DFT results

r2SCAN gives Fe2CoPd9 in P4/mmm a density of states within about 0.4 eV of the Fermi energy of 0.772 states/eV per atom, a spin polarisation near the Fermi level of -50.00 % and a largest atomic spin magnetic moment of 3.480 Bohr magnetons.